Calculations on an In atom (bonded to 6 O; 3.36 Å from the defect) at an O vacancy holding two H (charge +2; as one H on metal and a hydroxyl; the missing O was bonded to 2 In and 1 Ga; nearest metals Ga at 1.9 Å, In at 2.0 Å, In at 2.3 Å, Ga at 3.3 Å and Zn at 3.6 Å) in amorphous InGaZnO4 (cooled at 3 K/ps) with HSE06 on r²SCAN geometries (remark: such values missed their lab check, which had only other elements; a learned potential made the glass) yield a ¹¹⁵In quadrupolar coupling constant C_Q of -350 MHz.